{"formula": "gas-phase reaction W(NtBu)2(NEt2)2 → W(NtBu)2(NEt2) + NEt2", "xc": "PBE0-D3(BJ)", "R(W-N_LG) in the reactant, LG = leaving group [Å]": 1.958, "Wiberg-Mayer bond order to the leaving group (total)": 0.91, "relaxed force constant of the cleaved bond, before cleavage [N/m]": 376, "sum of Bader atomic charges over the leaving ligand in the reactant [e]": -0.48, "vertical bond dissociation energy, electronic energy only [kJ mol⁻¹]": 390}
{"formula": "the gas-phase reaction WO(NEtMe)4 → WO(NEtMe)3 + NEtMe", "xc": "PBE0-D3(BJ)", "R(W-N_LG) in the reactant, LG = leaving group [Å]": 1.991, "Wiberg-Mayer bond order to the leaving group (total)": 0.88, "relaxed force constant of the cleaved bond, before cleavage [N/m]": 302, "sum of Bader atomic charges over the leaving ligand in the reactant [e]": -0.46, "vertical bond dissociation energy, electronic energy only [kJ mol⁻¹]": 355}